DFT results

[PBEsol] monoclinic TiNb3Co2Si4 (C2): bulk modulus = 211 GPa
[r²SCAN] CdHg2Zn2Se5 (R3m): bulk modulus = 55 GPa